Computed values

Formula; Symmetry; Method; Remark; Result
PrSO₅H; P2₁/c; DFT (r2SCAN); 4f levels left out; calculated lowest direct bandgap 6.36 eV
Al₂PdLa; Cmcm; DFT (r2SCAN); -; "average Bader volume per La atom 23.5 Å³; average Bader volume per Pd atom 31.2 Å³; average Bader volume per Al atom 16.5 Å³"
CuSn(NH3)2(OH)6; P-1; r2SCAN+rVV10; -; B_0 42 GPa
Sn₃Ag₂YSe₆; C2/m; r2SCAN+rVV10; -; "imaginary part of the interband dielectric function at 3 eV 17; imaginary part of the interband dielectric function at 5 eV 8.9"
ErMn4Al8; I4/mmm; DFT (r2SCAN); -; mean atomic volume 15.3 Å³/atom
BiInLa₄O; Cmcm; r2SCAN+rVV10; -; formation energy per atom -1.45 eV atom⁻¹
KCaRu2O8; P-3m1; DFT (r2SCAN); -; magnetic moment at the Ru site 0.58 Bohr magnetons
YGdPBr₂; P3m1; r2SCAN+rVV10; -; net spin moment 0.00 Bohr magnetons per atom
Rh₉CrW₂; P4/mmm; DFT (r2SCAN); -; formation energy per atom -0.22 eV atom⁻¹
NpPbNaCl₆; P3̄1c; r2SCAN+rVV10 shifted to the HSE06 gap; -; "n(0) 1.78; high-frequency dielectric constant ε_∞ 3.16; real refractive index (589 nm) 1.81; Δn(λ → ∞) 0.064; Δn(589 nm) 0.072; Abbe number 36"
CsMnSb; P4/nmm; r2SCAN+rVV10 shifted to the HSE06 gap; -; "index of refraction at 589 nm for light polarized perpendicular to the c-axis 3.79; n (E ∥ c, λ = 589 nm) 3.26"
Al₃La₂; Fdd2; DFT (r2SCAN); -; resistivity–mean free path product along the worst axis 40.5 ×10⁻¹⁶ Ω m²